Computed values

Q: What does rev-vdW-DF2//r2SCAN+rVV10 give for the reaction Hf(NMe2)4 → C8H23HfN4* + H* (by C-H scission; Hf(NMe2)4 = tetrakis(dimethylamido)hafnium) at a full inhibitor layer of pyridine (bound by pyridine → C5H4N* + H*; 3.8 per nm²) on bare C54-TiSi2(001) (1.57 nm² cell) (remark: not checked against measurements; the slab has a lower form)?
A: The apparent activation energy relative to the separated reactants is 1.76 eV, the E_a from the adsorbed state is 2.36 eV, the change in transition-state energy on inhibition, inhibited minus uninhibited, most favourable site on each surface is 4.01 eV and the reaction energy from the separated reactants to the adsorbed products is 0.88 eV.

Task: estimate the optB88-vdW//rev-vdW-DF2 result for the reaction 1/2 [NiCl2]2(g) + 1/3 SiH3CH3(g) → Ni(s) + 1/3 SiCl3CH3(g) + HCl(g) (remark: this method missed its lab check, putting depositions too far uphill).
Answer: reaction energy without zero-point or thermal corrections -1.65 eV, Gibbs free energy of reaction at 200 °C and 1 bar partial pressure of each gas -1.75 eV, Gibbs free energy of reaction at 300 °C and 1 bar partial pressure of each gas -1.77 eV and Gibbs free energy of reaction at 400 °C and 1 bar partial pressure of each gas -1.80 eV

Q: What does transition-state theory on r2SCAN+rVV10 give for bis(ethylcyclopentadienyl)ruthenium adsorbed on a full inhibitor layer of (diethylamino)trimethylsilane (bound by SiMe3(NEt2) + H* → SiC3H9* + C4H11N; 2.8 per nm²), less one molecule per cell, on a-SiO2 (4.1 OH/nm²) (cell footprint 1.45 nm², gas pressure set to 10 Pa) (remark: not checked against measurements; one patch of a glass that a learned potential made; the slab has a lower form; with estimated vibrations)?
A: The log10 θ_eq of the intact molecule at 250 °C, neglecting reactions is -7.3.

Q: What does r2SCAN-D4//ωB97X-D3(BJ) give for gaseous ZrCl3(NEt2) (name: trichloro(diethylamido)zirconium) (remark: not checked against measurements)?
A: The vertical IP is 8.72 eV, the adiabatic ionization energy is 8.12 eV, the VEA is 0.35 eV, the adiabatic electron affinity (AEA) is 1.02 eV and the vertical detachment energy of the anion is 1.49 eV.

Q: What does r2SCAN ΔSCF on r2SCAN+rVV10 geometries give for an O atom (bonded to C and Hf, and to Cu of the surface; one of 2 alike) of intact adsorbed Hf(OMe)4 on clean Cu(111) surface (adsorbed at a surface density of 1.14 × 10¹⁴ per cm²) (remark: its lab check passed, but had no case like this)?
A: The O 1s core-level binding energy (CLBE, Fermi-level reference, aligned to one measured peak) is 531.07 eV.

Task: estimate the r2SCAN ΔSCF on r2SCAN+rVV10 geometries result for a surface Ge atom (bonded to H, 2 Si and Ge; level with the surface's top heavy atom; one of 2 alike) of dimerized (100) surface of Si0.5Ge0.5 with (2×1) periodicity and one hydrogen atom adsorbed on each dimer atom (remark: one random arrangement of the alloy; a 3p hole stands in for the 3d one).
Answer: Ge 3d5/2 ionization potential (IP, relative to vacuum, aligned to one experimental line) 33.84 eV, XPS chemical shift of Ge 3d5/2 from the substrate component 0.21 eV, Ge 3d5/2 XPS shift due to initial-state effects, measured from the substrate's own peak 0.00 eV and final-state (screening) contribution to the Ge 3d5/2 binding energy shift from the substrate line 0.21 eV

Q: What does HSE06 ΔSCF on r2SCAN geometries give for the O atom (of those within 4 Å) whose 1s level changes most at interstitial H (charge -1) in amorphous GaZnO_x (Ga/Zn = 1/2) (remark: not checked against measurements; a learned potential made the glass; without the cell's charged background, about 0.2 eV higher per unit of positive charge; some sites include a lasting rearrangement of the glass; most sites probably have a lower form)?
A: The site-averaged O 1s CLS (8 sites, site BE minus mean O BE in the defect-free film) is -0.14 eV, the minimum ΔE_B(O 1s) over 8 sites, referenced to the mean for O in the defect-free film is -0.74 eV and the ΔBE(O 1s) relative to the O mean in the defect-free film (max of 8 sites) is 0.12 eV.

Q: What does transition-state theory on r2SCAN+rVV10 give for the ligand transfer F* + SiCl4 → Cl* + SiFCl3, which hands Cl to a top La atom (originally bonded to 9 F) on (0001) facet of LaF3 (surface unit cell of 1.33 nm²) (remark: this method missed its lab check on barriers; other bonds change too)?
A: The log10 of the rate per vacant site in s⁻¹ for barrier crossing from the gas phase, 1 Torr and 150 °C is 3.4, the log10 of the rate per vacant site in s⁻¹ for barrier crossing from the gas phase, 1 Torr and 250 °C is 3.0, the log10 of the rate per vacant site in s⁻¹ for barrier crossing from the gas phase, 1 Torr and 350 °C is 2.8, the base-10 logarithm of the forward rate constant in s⁻¹ at 150 °C, with the adsorbed state as the initial state is 8.4, the base-10 logarithm of the forward rate constant in s⁻¹ at 250 °C, with the adsorbed state as the initial state is 9.3 and the base-10 logarithm of the forward rate constant in s⁻¹ at 350 °C, with the adsorbed state as the initial state is 9.9.

Task: estimate the r2SCAN on r2SCAN+rVV10 geometries result for the reaction Ca-O + H2O → Ca-OH + H-O of one molecule with one Ca-O bond in glassy CaMgSi2O6 (one representative bond of length 2.27 Å between the attacked Ca (bound to 6 O) and the departing O (bound to 1 Si and 2 Ca, at 117° and 135° to the bond)) (remark: not checked against measurements; a learned potential made the glass; other bonds change too; the search is unsure in glasses with a metal).
Answer: pre-reactive complex energy relative to the separated reactants (free molecule and empty glass) -0.52 eV

Q: What does rev-vdW-DF2 give for the reaction CH2NC(CH3)NC* → CHNC(CH3)NC* + H* on Ru(10-15) (remark: this method missed its lab check)?
A: The E_TS − E_IS, with the adsorbed reactant as initial state is 0.61 eV.

Task: estimate the B3LYP-D4/C-PCM result for the second transition state in the aqueous cleavage of the Si-F bond of Si(OSiH3)2(OH)-F (a cluster model of fluorinated SiO2) by OH⁻ (3 further explicit waters, etchant at 1 mol/L, associative path; at this point: Si-F breaks).
Answer: Si(central)–F(leaving) bond length 2.190 Å and magnitude of the imaginary wavenumber 140 cm^-1

Task: estimate the scalar-relativistic r2SCAN result for the Ar + Fe system (two neutral atoms in free space) (lowest-energy state found, with respect to the isolated atoms) (remark: not checked against measurements).
Answer: interatomic potential at 0.2 Å 8920.0 eV, interatomic potential at 0.25 Å 5582.8 eV, interatomic potential at 0.3 Å 3646.9 eV, interatomic potential at 0.35 Å 2452.5 eV, interatomic potential at 0.4 Å 1701.8 eV and interatomic potential at 0.45 Å 1223.1 eV

Task: estimate the PBEsol on rescaled r2SCAN geometries result for a suspended (100)-oriented film, 1.84 nm in thickness, of Al3Sc [#221] (9 atomic layers, symmetric Al termination).
Answer: N(E_F) 0.259 states/(eV atom)

Task: estimate the HSE06-D3//r2SCAN+rVV10 result for AlMe2Cl adsorbed on bare Si(111), with adatoms and rest atoms (2×2) (molecular adsorption, coverage 0.65 nm⁻²) (remark: the same calculation in r2SCAN+rVV10 missed its lab check; partly dissociated, with a bond stretched by over 18%; counts from the monomer, though the vapour can be largely dimers; at best metastable, as a reacted form is lower in r2SCAN+rVV10).
Answer: E_ads (negative for stable adsorption) -1.77 eV

Task: estimate the LDA result for wurtzite Al0.67Sc0.33N alloyed with La at 8.33% of the cation sites (biaxially strained (-3%) (0001) film, single Al28Sc16La4N48 SQS, coherent polarization reversal through the layered hexagonal phase) (remark: not checked against measurements).
Answer: transition-state energy for polarization switching, relative to the initial polar state 445.6 meV per formula unit, energy of the polarization-reversed state with respect to the starting state, for a fixed dopant arrangement 13.2 meV per formula unit and P_sp (half the switching charge along c) 122.4 μC cm⁻²

Task: estimate the LAK with a full core hole on r2SCAN geometries result for an O atom (neighbours Zn at 1.92 Å (which has 4 O), Zn at 1.95 Å (4 O), In at 2.16 Å (5 O), In at 2.60 Å (5 O)) in a-InGaZnO4 obtained at a quenching rate of 270 K ps⁻¹ (no defects, quench no. 4, restructured to lower energy, spectral broadening 1 eV, energy calibration based on the experimental peak position of ZnO) (remark: not checked against measurements; a learned potential made the glass).
Answer: O K-edge XAS peak cross-section (1st of 3 peaks) 0.93 Mb, O K-edge XANES peak height (absolute cross section, 2nd of 3 peaks) 0.81 Mb and O K-edge absorption cross section at the 3rd of 3 peaks 0.43 Mb